silver tantalate (AgTaO<sub>3</sub>) in No. 167; r2SCAN (remark: has imaginary modes); maximum phonon wavenumber: 927 cm^-1